Calculated properties

Ba3Sr2Si2N6 (space group C2/c) by r²SCAN → band gap Eg neglecting spin-orbit coupling (r2SCAN) 1.64 eV